Simulation summary

[RPBE on rescaled r2SCAN geometries] orthorhombic nickel monosilicide (space group Pnma), interstitial P diffusion, at rest P takes a site of Ni and pushes that atom out (remark: not checked against measurements; reaching this path from the most stable site may cost more): diffusion barrier in the (001) plane without zero-point correction = 1.63 eV, E_m in the (001) plane (incl. r2SCAN ZPE) = 1.62 eV
[HSE06-D3//r2SCAN+rVV10] Si(OEt)4 adsorbed on bare α-Al2O3(0001), coverage 0.73 per nm², intact (remark: not checked against measurements): E_ad (negative values indicate attraction to the surface) = -2.68 eV